DFT results

* intermetallic Hf$_{2}$MoRu [No. 123]: PET-OMAD-S (machine-learned potential) volume 17.1 Å3/atom
* lanthanum hafnium niobium oxide (LaHfNbO$_{6}$) [No. 163]: r2SCAN+D3(BJ)-ATM volume 14.2 Å3/atom
* intermetallic ZrRuAu$_{2}$ [No. 123]: r2SCAN volume 16.9 Å3/atom
* zinc lead mercury sulfide (ZnPb$_{2}$HgS$_{4}$) [No. 111]: PBEsol volume 27.7 Å3/atom